{"compound": "CrFeP", "space_group": "Pnma", "method": "DFT (r2SCAN)", "magnetic moment [μB per atom]": 0.00}